Calculated properties

Compound & Space group & Theory & Density of states within about 0.2 eV of the Fermi level [states/eV per atom] & Mean Fermi velocity [10⁵ m/s] \\
\hline
RhAlMo$_{2}$ & No. 139 & optPBE-vdW & 0.633 & 5.195 \\